First-principles data

Compound & Space group & Case & Method & Remark & Result \\
\hline
cubic SrTiO3 (Pm-3m) doped with Y on 6.25% of the Sr sites (1.0×10²¹ cm⁻³) & - & neutral dopants in a periodic supercell, undoped r2SCAN lattice parameters, without SOC & DFT (r2SCAN) & not checked against measurements; forms that distort the whole host were lower & ratio of free-electron concentration to dopant concentration 1 \\
wurtzite AlN & P63mc & Mg on Al's site next to Y on Al's site, in its lowest form at each charge & DFT (r2SCAN) & not checked against measurements & acceptor ionization energy (0/-) 0.56 eV; rate of change with pressure of ET − EV for the (0/-1) level 5 meV/GPa; pressure coefficient of EC − ε(0/-1) 37 meV/GPa \\
β-Ga2O3 & C2/m & S on O's site, charge +1, spin 1/2, on the O site with 3 Ga at a mean 1.91 Å, about C1 symmetry, nucleus: Ga with 4 O at 1.82 to 1.87 Å, 2.98 Å from the atom with the most spin & hybrid DFT (HSE06) & this charge is never the stable one & ⁶⁹Ga quadrupolar coupling constant CQ 15.6 MHz; EFG asymmetry parameter η 0.77; site spin magnetisation (Voronoi-cell integration) -0.004 electrons; s-orbital spin population in the atom's PAW sphere -0.002 electrons; PAW-sphere p spin population of the atom -0.004 electrons; atomic d spin population ρd (PAW sphere) -0.001 electrons \\
bare GaN(10-10) & - & reaction InMe3 → InMe2* + Me* (dissociative adsorption), simulation cell of area 0.99 nm² & RPBE//r2SCAN+rVV10 & not checked against measurements & reactant adsorption energy (negative if bound) -0.22 eV; reaction energy ΔEr with respect to the isolated reactants -1.16 eV; ΔE from isolated reactants to the product in its lowest-energy configuration found -1.19 eV \\
germanium & Fd-3m, No. 227 & periodically ordered alloy containing 1 Mg_Ge per 16 Ge lattice sites, Ge15Mg (F-43m), uncharged cell, stretched in the [111] direction with all other strains free to relax & DFT (r2SCAN) & - & tensile stress (true) at 15% extension 11.2 GPa; tensile stress (true) at 17.5% extension 11.6 GPa; tensile stress (true) at 20% extension 11.3 GPa \\
HCOOH on clean Pt(111) & - & intact molecule, surface coverage 0.94 nm^-2 & r2SCAN+rVV10 & - & closest bonding distance of adsorbate O to surface Pt 2.18 Å; maximum adsorption-induced C–O bond length change -0.048 Å; maximum adsorption-induced O–H bond length change 0.040 Å; maximum adsorption-induced C–H bond length change -0.004 Å \\
gallium monoarsenide & F-43m, No. 216 & Zn interstitial at the perfect screw dislocation, Burgers vector 1/2⟨110⟩, line along ⟨110⟩, core structure: glide set, reconstructed with a double period, one defect per 16.0 Å of line & DFT (r2SCAN) & - & dNN(Zn) at the dislocation core, q = 0 2.38 Å; Löwdin charge on Zn at the dislocation core in charge state 0 1.21 e; lowest-energy site to core center distance (q = 0) 0.8 Å; excess Voronoi volume of its most stable site in the clean dislocation core, for charge state 0 5.5 % \\
Al(CH3CH(CH2)CH3)3(ads) + CuCl(ads) → Al(CH3CH(CH2)CH3)3Cl(ads) + Cu(ads) on η2-CuAl(001) with mixed Al/Cu termination, axes b < c < a & - & - & optB88-vdW//rev-vdW-DF2 & the same calculation in rev-vdW-DF2 missed its lab check; a pose with a barely broken bond is lower; only an estimate, as no saddle converged & reaction barrier referenced to the separately adsorbed reactants 1.66 eV \\
magnesium monoxide & - & (N_{O} + Ti_{Mg}) complex, charge -1, spin 1, about C2 symmetry, nucleus: O with 6 Mg at 2.09 to 2.12 Å, 4.71 Å from the atom with the most spin, mean of 4 alike & r2SCAN on HSE06 geometries & in a test radical the isotropic part was over 25% off the all-electron value & isotropic ¹⁷O hyperfine constant A_iso -0.53 MHz; axial component of the ¹⁷O hyperfine tensor, (A∥ − A_iso)/2 -0.13 MHz \\
rutile tin(IV) oxide & P42/mnm, No. 136 & (Ga_{Sn} + N_{O}) complex, -1 charge state, S = 1/2, near-C2v symmetry & r2SCAN on HSE06 geometries & - & combined contribution of all gallium atoms to the net spin magnetisation -0.01 electrons; combined contribution of all nitrogen atoms to the net spin magnetisation 0.93 electrons; combined contribution of all oxygen atoms to the net spin magnetisation 0.09 electrons; combined contribution of all tin atoms to the net spin magnetisation -0.01 electrons \\
β-Si3N4(0001) functionalized with NH2 at 6.0/nm² and NH at 6.0/nm² & - & band of the Si-N stretch of NH2 bonded to Hf and Si (4 modes per cell) at the reacting site before the step N-H* + N-HfCl3* → (N)2HfCl2* + HCl (earlier: HfCl4 binds at N-H and loses Cl as HCl), simulation cell of 1.5 nm² & rev-vdW-DF2 & such values missed their lab check in r2SCAN+rVV10 & mean harmonic wavenumber weighted by IR intensity 778 cm-1 \\
diamond cubic Si & Fd-3m & Sn on Si's site next to interstitial Cu, charge 0, spin 1/2, about C2v symmetry, nucleus: Si with 4 Si at 2.35 to 2.36 Å, 4.8 Å from the atom with the most spin, mean of 2 alike & DD-PBE0 on HSE06 geometries & probably depends on the cell's size & site spin magnetisation (Voronoi-cell integration) 0.030 electrons \\
amorphous In-Zn mixed oxide with a molar In-to-Zn ratio of 2:1 & - & H atom (neighbours Zn at 1.74 Å (which has 4 O), In at 1.95 Å (3 O); nearest O at 2.47 and 2.54 Å) at an O vacancy with one H 3.3 Å away (charge -1; as H on metal; the missing O was bonded to 3 In and 1 Zn; the metals nearest to the vacant site are In at 1.8 Å, In at 1.9 Å, In at 2.0 Å, In at 3.4 Å and In at 3.5 Å) & HSE06 on r2SCAN geometries & such values missed their lab check, which had only other elements; a learned potential made the glass; metals trap two of the electrons, and in HSE06 such forms are almost never as stable as charge +1 & electric quadrupole coupling constant C_Q of the ²H nucleus 0.039 MHz; EFG asymmetry parameter η 0.87 \\
hexagonal lanthanum sesquioxide & P-3m1, No. 164 & Fe_{La} defect, spin magnetic moments of 4 and 3 μB in charge states -1 and -2, respectively & HISS & it has rearranged away from the named sites; a lower electronic state was found; the carrier changes its orbital on the way; a real capture probably passes through an excited state; one vibration describes it poorly; such barriers missed their lab check, and real ones can be far lower & nonradiative electron capture barrier in the Marcus approximation, charge state -1 before capture 0.12 eV \\
zircon-type ZrSiO4 & - & V_{Si} defect, spin magnetic moments of 1 and 0 μB in charge states -1 and -2, respectively, metastable in charge state -1 & HISS + one-dimensional multiphonon theory with HSE06 coupling & one charge is never the lowest (negative U); from an extrapolated curve; other routes probably dominate; depends on where the coupling is taken; such values missed their lab check badly, and real capture can be far faster & σp (direct multiphonon, 300 K, q = -2) 1.8e-18 cm² \\
H penetration into stepped Rh(211) & - & weakest-bound H_ads of 11 per cell (15.5 atoms nm⁻²), starting in the first 2.15 Å below the surface and ending 2.15–4.3 Å below it, both at minimum-energy sites, coadsorbates staying on the surface & r2SCAN+rVV10 on rescaled rev-vdW-DF2 geometries & not checked against measurements; the slab may have a lower magnetic state & Ea (overall, without ZPE) 0.44 eV \\
the reaction Ru(Me-amd)2(CO)* → Ru(Me-amd)2* + CO* on Al/Ru-terminated RuAl(110) & - & Me-amd: N,N'-dimethylacetamidinate & RPBE//rev-vdW-DF2 & the saddle has no imaginary mode on a rigid slab; the barrier may be too low, as DFT didn't follow the whole path; the top lies below the separated reactants or products & forward activation barrier from the adsorbed reactant -0.16 eV \\
amorphous In-Zn oxide (In:Zn = 1:1) & - & O atom (bonded to 2 In and 2 Zn; 3.25 Å from the defect) at an O vacancy (charge +2; the missing O was bonded to 1 In and 2 Zn; nearest metals Zn at 2.0 Å, In at 2.1 Å, Zn at 2.4 Å, Zn at 3.4 Å and Zn at 3.4 Å) & DFT (r2SCAN) & not checked against measurements; a learned potential made the glass; includes a lasting rearrangement of the glass; without the cell's charged background, about 0.2 eV higher per unit of positive charge; with the core hole its sign may differ & initial-state chemical shift of the O 1s binding energy from its mean in the defect-free film 0.55 eV; initial-state chemical shift of the O 1s XPS binding energy from the same atom's defect-free value 0.16 eV \\
6-fold site of α-AlF3(01-12) & - & reaction Al* + F* + CH3SH(g) → Al(SCH3)* + HF(g) at a top Al atom (originally bonded to 6 F), cell area 1.92 nm² & rev-vdW-DF2//r2SCAN+rVV10 & not checked against measurements & reaction energy for uptake of the ligand 0.74 eV \\
amorphous SiO2 surface model (OH coverage = 4.1 nm⁻²) & - & band of the antisymmetric Si-O stretch of O bonded to two Si (the lower in wavenumber of 2 such; one mode per cell) at the reacting site after the step O-H* + O-SiMe2(NMe2)* → (O)2SiMe2* + HNMe2 (earlier: SiMe2(NMe2)2 binds at O-H and loses NMe2 as HNMe2), simulation cell of 1.5 nm² & DFT-PBEsol & such values missed their lab check in r2SCAN+rVV10; one small patch, and a learned potential made the glass; the product may have lower forms & band position (harmonic approximation) 918 cm-1 \\
gaseous Si(iPr)F3 & - & name: trifluoro(isopropyl)silane & binary-encounter-Bethe (BEB) theory on G0W0 levels//ωB97X-D3(BJ) & this method missed its lab check & maximum total electron-impact ionization cross section 13.7 Å² \\
C on N's site with added H near the interface of SiO2 on the polar faces of GaN & - & 3.9 Å deep in GaN, interface 1, Ga-face (0001) GaN/SiO2 & HISS & one site in one model; the same calculation in HSE06 missed its lab check & (+1/0) charge transition level above the VBM of GaN 0.25 eV \\
Al2O3 & - & recoiling Al atom, corundum structure, bonded to 6 O, 190-atom cell at 0 K, kicked along [0.22 -0.47 0.25 1], 41° from pointing at a bonded neighbour, on a line that passes 0.7 Å from the Al atom 2.6 Å ahead, one trajectory after a recoil of 39.1 eV & RPBE on r2SCAN geometries & not checked against measurements & total formation energy of the relaxed residual defects 3.76 eV \\
amorphous In-Ga-Zn oxide (In:Ga:Zn = 5:1:6) & - & O atom (bonded to 4 In at 2.16 to 2.24 Å), defect-free, quenched sample 6 & HSE06 on r2SCAN geometries & such values missed their lab check; a learned potential made the glass & NQCC C_Q for ¹⁷O -1.64 MHz \\